DFT results

ORb in Immm by DFT-PBEsol -> directional harmonic mean hole mass ⟨1/m_h*⟩⁻¹ 2.466 m₀, isotropic shear modulus μ (Hill approximation) 11.07 GPa, Young's modulus E in the Hill approximation 29.48 GPa, Poisson's ratio from the Hill-averaged bulk and shear moduli 0.332, longitudinal acoustic velocity (polycrystalline average) 3.364 km/s
Al2As2Ga2GeSe in C2 by DFT-PBEsol -> directional harmonic mean hole mass ⟨1/m_h*⟩⁻¹ 0.211 m₀, isotropic shear modulus μ (Hill approximation) 35.86 GPa, Young's modulus E in the Hill approximation 90.62 GPa, highest zone-center phonon frequency of the computed cell 371.1 cm^-1, E_mix (ref. Ga4GeAs2Se and Al4GeAs2Se, both I-42m) 1.132 meV/atom, Poisson's ratio from the Hill-averaged bulk and shear moduli 0.264